First-principles data

Compound  Case  Functional  Remark  Result
(0001) surface of β-Si₃N₄ covered with NH₂ (6.0 nm⁻²) and NH (6.0 nm⁻²)  reaction B-N-H* + AlMe3 → B-N-AlMe2* + CH4 (next cycle's ligand exchange; following N-H* + BCl3 → N-BCl2* + HCl and then N-BCl2* + NH3 → N-BCl(NH2)* + HCl and then N-BCl(NH2)* + NH3 → N-B(NH2)2* + HCl; the grafted B is bonded to one NH of the surface), lateral cell size 1.50 nm²  r2SCAN+rVV10  -  zero-point correction to the activation barrier (from the adsorbed state) -0.13 eV; zero-point correction to the transition-state energy (relative to the separated reactants) -0.02 eV; zero-point correction to the adsorption energy before reaction 0.11 eV; zero-point correction to the reaction energy (from the separated reactants to the separated products) 0.06 eV
α-cristobalite SiO2(101) with 4.9 single silanols per nm²  reaction Ge-O-H* + Sn(NMe2)4 → Ge-O-Sn(NMe2)3* + HNMe2 (next cycle's ligand exchange; following O-H* + GeCl4 → O-GeCl3* + HCl and then O-GeCl3* + H2O → O-GeCl2(OH)* + HCl and then O-GeCl2(OH)* + H2O → O-GeCl(OH)2* + HCl and then O-GeCl(OH)2* + H2O → O-Ge(OH)3* + HCl; the grafted Ge is bonded to one O of the surface), 1.63 nm² cell  r2SCAN+rVV10  -  zero-point correction to the activation barrier (from the adsorbed state) -0.09 eV; zero-point correction to the transition-state energy (relative to the separated reactants) -0.08 eV; zero-point correction to the adsorption energy before reaction 0.02 eV; zero-point correction to the reaction energy (from the separated reactants to the separated products) -0.01 eV
otherwise H-terminated AlN(0001)  reaction NH3(g) + C2H5* → NH2* + C2H6(g) (exchange with a surface group; the molecule's H atom bonds to the surface group's C atom, and the rest of the molecule stays on the surface) at a surface Al atom, 75% H coverage of the top-layer atoms, H bonded to a neighbouring Al, lateral cell area 1.00 nm²  r2SCAN+rVV10  -  zero-point correction to the activation barrier (from the adsorbed state) -0.12 eV; zero-point correction to the transition-state energy (relative to the separated reactants) 0.01 eV; zero-point correction to the adsorption energy before reaction 0.13 eV; zero-point correction to the reaction energy (from the separated reactants to the separated products) 0.09 eV
bare Pt(111)  reaction BCl3 → BCl2* + Cl* (dissociative adsorption), 1.07 nm² cell  r2SCAN+rVV10  its electronic state is in doubt  zero-point correction to the activation barrier (from the adsorbed state) -0.01 eV; zero-point correction to the transition-state energy (relative to the separated reactants) -0.02 eV; zero-point correction to the adsorption energy before reaction -0.01 eV; zero-point correction to the reaction energy (from the separated reactants to the product) -0.01 eV
Ir(111) clean surface  reaction Cu(acac)2 → Cu(acac)* + acac* (dissociative adsorption), lateral cell area of 1.02 nm²  r2SCAN+rVV10  crowded by its periodic images; the saddle covers only a later part of the step  zero-point correction to the activation barrier (from the adsorbed state) -0.02 eV
pristine TiO₂-terminated (001) facet of SrTiO₃ in its tetragonal phase  etch step ClF3(g) → Cl (on 2 O) + 3 F (each on 1 Ti) (ClF3 breaking its Cl-F bond), A = 1.21 nm² per surface cell  r2SCAN+rVV10  -  zero-point correction to the activation barrier (from the adsorbed state) 0.00 eV; zero-point correction to the transition-state energy (relative to the separated reactants) 0.02 eV; zero-point correction to the adsorption energy before reaction 0.02 eV; zero-point correction to the reaction energy (from the separated reactants to the product) 0.06 eV
OH-terminated α-Al₂O₃(0001) with a bridging-OH coverage of 15.3 per nm²  reaction O-AlEt2* + H2O2 → O-AlEt(OEt)* + H2O (oxidant's insertion; following O-H* + AlEt3 → O-AlEt2* + C2H6; the grafted Al is bonded to one O and one OH of the surface), lateral cell area of 1.37 nm²  r2SCAN+rVV10  -  zero-point correction to the activation barrier (from the adsorbed state) -0.04 eV; zero-point correction to the transition-state energy (relative to the separated reactants) 0.02 eV; zero-point correction to the adsorption energy before reaction 0.07 eV; zero-point correction to the reaction energy (from the separated reactants to the separated products) 0.02 eV
ZnF₂ surface with (110) orientation  ligand transfer F* + B(CH3)3 → CH3* + BF(CH3)2, which hands CH3 to a top Zn atom (originally bonded to 5 F), A = 1.65 nm² per surface cell  r2SCAN+rVV10  -  zero-point correction to the activation barrier (from the adsorbed state) -0.04 eV; zero-point correction to the transition-state energy (relative to the separated reactants) -0.03 eV; zero-point correction to the adsorption energy before reaction 0.01 eV; zero-point correction to the reaction energy (from the separated reactants to the separated products) -0.02 eV
GaN(10-10), with one NH2 on each top Ga and one H on each top N  etch step *NH + HBr(g) → Br (held as an anion, near the surface but with no covalent bond to it) + *NH-H (HBr splitting its H-Br bond), 0.99 nm² cell  r2SCAN+rVV10  the saddle covers only a later part of the step; the saddle may be that of another motion  zero-point correction to the activation barrier (from the start of the path) -0.05 eV; zero-point correction to the transition-state energy (relative to the separated reactants) 0.04 eV
Si0.5Ge0.5(100)-(2×1), with one Cl on each dimer atom  etch step Cl2(g) → Cl (held as an anion, near the surface but with no covalent bond to it) + Cl (on a further Ge and a further Si), with the surface's Ge-Si parted (the first reaction of Cl2 near the Si-Ge back bond of (*Ge)2(*GeCl)SiCl), near the site: one Ge that starts bonded to Si at 2.38, Ge at 2.44, Ge at 2.44 and Ge at 2.45 Å, 1.22 nm² cell  r2SCAN+rVV10  one random arrangement of the alloy  zero-point correction to the activation barrier (from the adsorbed state) 0.00 eV; zero-point correction to the transition-state energy (relative to the separated reactants) 0.01 eV; zero-point correction to the adsorption energy before reaction 0.01 eV; zero-point correction to the reaction energy (from the separated reactants to the product) 0.02 eV
(2×1) Ge(100) with one bromine atom chemisorbed on each atom of the surface dimers  etch step (*Ge)2GeBr2 + HBr(g) → (*Ge)GeBr3 + *GeH (HBr breaking the Ge-Ge back bond; once the site has reacted with 1 HBr), 1.28 nm² slab model  r2SCAN+rVV10  includes the strain of a crowded layer  zero-point correction to the activation barrier (from the adsorbed state) -0.05 eV; zero-point correction to the transition-state energy (relative to the separated reactants) -0.03 eV; zero-point correction to the adsorption energy before reaction 0.02 eV; zero-point correction to the reaction energy (from the separated reactants to the product) 0.06 eV
Si(100)-(2×1), with one NH2 and one H on each dimer, and every NH2 on the same side of the row  etch step (*Si)2(*SiH)Si(NH2) + HF(g) + HF(g) → (*Si)2SiF(NH2) + *SiH2 + HF(g) (HF breaking the Si-Si dimer bond, with a second HF as the proton's relay), 1.18 nm² cell  r2SCAN+rVV10  the relay never takes the proton  zero-point correction to the activation barrier (from the adsorbed state) -0.16 eV; zero-point correction to the transition-state energy (relative to the separated reactants) 0.00 eV
bare Rh(111)  reaction WF6 → WF5* + F* (dissociative adsorption), 0.99 nm² cell  r2SCAN+rVV10  r2SCAN+rVV10's magnetism here may be an artefact; the saddle covers only part of the step; the saddle may be that of another motion  zero-point correction to the activation barrier (from the adsorbed state) -0.02 eV; zero-point correction to the transition-state energy (relative to the separated reactants) -0.03 eV
Au(111) clean surface  reaction SiH2Cl2 → SiH2Cl* + Cl* (dissociative adsorption), lateral cell area of 1.16 nm²  r2SCAN+rVV10  -  zero-point correction to the activation barrier (from the adsorbed state) -0.08 eV; zero-point correction to the transition-state energy (relative to the separated reactants) -0.08 eV; zero-point correction to the adsorption energy before reaction 0.00 eV; zero-point correction to the reaction energy (from the separated reactants to the product) -0.02 eV
monoclinic ZrO₂(1̄11) hydroxylated to 4.5 bridging OH/nm²  reaction O-H* + HfCp(NMe2)3 → O-Hf(C5H5)(NMe2)2* + HNMe2 (first ligand exchange), lateral cell size 1.33 nm²  r2SCAN+rVV10  -  zero-point correction to the activation barrier (from the adsorbed state) -0.10 eV; zero-point correction to the transition-state energy (relative to the separated reactants) -0.11 eV; zero-point correction to the reaction energy (from the separated reactants to the separated products) 0.00 eV
clean InSb(110)  reaction AsH2C(CH3)3(g) → AsHC(CH3)3* + H* (dissociative adsorption; AsHC(CH3)3 goes to the In atom and H to the Sb atom) at two bonded surface atoms (bare In and bare Sb), 1.80 nm² cell  r2SCAN+rVV10  -  zero-point correction to the activation barrier (from the adsorbed state) -0.11 eV; zero-point correction to the transition-state energy (relative to the separated reactants) -0.10 eV; zero-point correction to the adsorption energy before reaction 0.01 eV; zero-point correction to the reaction energy (from the separated reactants to the product) -0.04 eV
HfF₄ surface with (100) orientation  ligand transfer F* + AlH(CH3)2 → H* + AlF(CH3)2, which hands H to a top Hf atom (originally bonded to 6 F), A = 1.52 nm² per surface cell  r2SCAN+rVV10  -  zero-point correction to the activation barrier (from the adsorbed state) -0.03 eV; zero-point correction to the transition-state energy (relative to the separated reactants) 0.09 eV; zero-point correction to the adsorption energy before reaction 0.12 eV; zero-point correction to the reaction energy (from the separated reactants to the separated products) 0.01 eV
(0001̄)-oriented 4H-SiC in which every outermost carbon atom carries one hydrogen atom  etch step (*Si)CH3 + *Si-H → *Si-*Si + CH4(g) (CH4 leaving, with a neighbour's H; once the site has reacted with 2 H2), 0.98 nm² slab model  r2SCAN+rVV10  on the hexagonally stacked one of this polytype's two terraces  zero-point correction to the activation barrier -0.17 eV
fluorinated (111)-oriented slab of bixbyite In₂O₃ with 10.1 × 10¹⁴ fluorine atoms per cm²  etch step HF(g) → F (on 1 In) + H (on 1 O) (HF splitting its H-F bond, starting over In and O), A = 1.78 nm² per surface cell  r2SCAN+rVV10  the surface has many forms, and lower ones may exist  zero-point correction to the activation barrier (from the adsorbed state) -0.03 eV; zero-point correction to the transition-state energy (relative to the separated reactants) 0.02 eV; zero-point correction to the adsorption energy before reaction 0.05 eV; zero-point correction to the reaction energy (from the separated reactants to the product) 0.09 eV
otherwise clean GaAs(110)  reaction H* + H* → H2(g) (recombinative desorption) at two bonded surface atoms (Al-H and As-H), 1.35 nm² cell  r2SCAN+rVV10  -  zero-point correction to the activation barrier -0.07 eV; zero-point correction to the reaction energy (to the separated products) -0.11 eV
hydroxylated β-Ga₂O₃(010) with 5.8 terminal and 5.8 bridging OH/nm²  reaction O-SnMe3* + H2O → O-SnMe2(OH)* + CH4 (co-reactant's ligand exchange; following O-H* + SnMe4 → O-SnMe3* + CH4; the grafted Sn is bonded to one O of the surface), lateral cell area of 1.37 nm²  r2SCAN+rVV10  -  zero-point correction to the activation barrier (from the adsorbed state) -0.14 eV; zero-point correction to the transition-state energy (relative to the separated reactants) 0.00 eV; zero-point correction to the adsorption energy before reaction 0.14 eV; zero-point correction to the reaction energy (from the separated reactants to the separated products) 0.07 eV
Ta(110) clean surface  reaction OMe* → H2C=O* + H* (ligand's decomposition on a metal; following MeOH → OMe* + H), lateral cell area of 1.23 nm²  r2SCAN+rVV10  -  zero-point correction to the activation barrier -0.18 eV; zero-point correction to the reaction energy -0.17 eV
PbF₂ (β polymorph), (111) surface  ligand transfer F* + Si(CH3)4 → CH3* + SiF(CH3)3, which hands CH3 to a top Pb atom (originally bonded to 7 F), A = 1.35 nm² per surface cell  r2SCAN+rVV10  -  zero-point correction to the activation barrier (from the adsorbed state) -0.02 eV; zero-point correction to the transition-state energy (relative to the separated reactants) -0.02 eV; zero-point correction to the adsorption energy before reaction 0 eV
clean Ge(001)-2×1  reaction SbH3(g) → SbH2* + H* (dissociative adsorption; SbH2 goes to the Ge atom and H to the Sn atom) at the two atoms of one dimer (bare Ge and bare Sn), 2.56 nm² cell  r2SCAN+rVV10  -  zero-point correction to the activation barrier (from the adsorbed state) -0.08 eV; zero-point correction to the transition-state energy (relative to the separated reactants) -0.03 eV; zero-point correction to the adsorption energy before reaction 0.05 eV; zero-point correction to the reaction energy (from the separated reactants to the product) 0.03 eV
aminated monoclinic HfO2(001), with 3.8 bridging NH2 and 3.8 bridging OH per nm²  reaction N-H* + ZnEt2 → N-ZnEt* + C2H6 (first ligand exchange), lateral cell size 1.06 nm²  r2SCAN+rVV10  -  zero-point correction to the activation barrier (from the adsorbed state) -0.14 eV; zero-point correction to the transition-state energy (relative to the separated reactants) -0.11 eV; zero-point correction to the adsorption energy before reaction 0.03 eV; zero-point correction to the reaction energy (from the separated reactants to the separated products) -0.01 eV
otherwise bare GaAs(111)A-(2 × 2) surface  reaction H2(g) + Cl* → H* + HCl(g) (exchange with a surface group; the molecule's H atom bonds to the surface group's Cl atom, and the rest of the molecule stays on the surface) at a surface Ga atom, neighbouring As site occupied by H, cell area 1.66 nm²  r2SCAN+rVV10  -  zero-point correction to the activation barrier (from the adsorbed state) -0.03 eV; zero-point correction to the transition-state energy (relative to the separated reactants) 0.04 eV; zero-point correction to the adsorption energy before reaction 0.06 eV; zero-point correction to the reaction energy (from the separated reactants to the separated products) 0.07 eV
β-ZrF4(100) with one added ZrF4 unit  ligand transfer F* + AlCl(CH3)2 → Cl* + AlF(CH3)2, which hands Cl to the added Zr atom (originally bonded to 6 F; already with 2 Cl in place of as many F), 1.54 nm² cell  r2SCAN+rVV10  -  zero-point correction to the activation barrier (from the adsorbed state) -0.01 eV; zero-point correction to the transition-state energy (relative to the separated reactants) 0.05 eV; zero-point correction to the adsorption energy before reaction 0.05 eV; zero-point correction to the reaction energy (from the separated reactants to the separated products) -0.01 eV
bare RuO2(110)  reaction N2H4 → NHNH2* + H* (dissociative adsorption), 1.18 nm² cell  r2SCAN+rVV10  r2SCAN+rVV10's magnetism here may be an artefact  zero-point correction to the activation barrier (from the adsorbed state) -0.16 eV; zero-point correction to the transition-state energy (relative to the separated reactants) -0.02 eV; zero-point correction to the adsorption energy before reaction 0.14 eV; zero-point correction to the reaction energy (from the separated reactants to the product) 0.08 eV